Simulation summary

According to HSE06 on r2SCAN geometries, a Ga atom (bonded to 4 O at 1.80 to 1.92 Å) in amorphous InGaZnO4 of low density (5.24 g/cm³) (defect-free, quenched sample 8) (remark: such values missed their lab check; a learned potential made the glass) has a ⁷¹Ga quadrupole coupling C_Q (eQV_zz/h) of -19.4 MHz.